{"formula": "a-InGaZnO4", "case": "O atom (bonded to 3 Ga and 1 Zn at 1.86 to 2.17 Å), defect-free quenched configuration #7", "xc": "DFT (r2SCAN)", "remark": "such values missed their lab check; a learned potential made the glass; the sign means little, as η is near 1", "C_Q(¹⁷O) [MHz]": 3.91, "electric-field-gradient (EFG) asymmetry η": 0.95}